First-principles data

formula	symmetry	theory	result
GaAl3BAs5	R3m	DFT-PBEsol	second-order elastic constant C33 167.8 GPa; second-order elastic constant C44 38.57 GPa; Poisson's ratio (Hill) 0.265; empirical Vickers hardness estimate 6.506 GPa; longitudinal sound velocity v_l (polycrystalline) 5.634 km s⁻¹; transverse acoustic velocity v_T in polycrystalline form 3.185 km s⁻¹
CdSiTeO6	P312	DFT-PBEsol	second-order elastic constant C33 159.4 GPa; second-order elastic constant C44 40.31 GPa; Poisson's ratio (Hill) 0.306; longitudinal sound velocity v_l (polycrystalline) 6.177 km s⁻¹; transverse acoustic velocity v_T in polycrystalline form 3.265 km s⁻¹; Debye temperature Θ_D from the average sound velocity 482.6 K